| crystal | case | method | remark | quadrupole coupling C_Q of ¹⁷O [MHz] |
|---|---|---|---|---|
| a-InGaZnO₄ at a low density of 5.24 g/cm³ | O atom (bonded to 1 In, 1 Ga and 1 Zn; 3.55 Å from the defect) at an O vacancy (charge 0; the missing O was bonded to 2 Ga and 1 Zn; nearest metals Ga at 1.5 Å, Ga at 1.6 Å, Zn at 1.9 Å, Zn at 3.1 Å and Ga at 3.7 Å) | HSE06 on r2SCAN geometries | such values missed their lab check; a learned potential made the glass | 4.99 |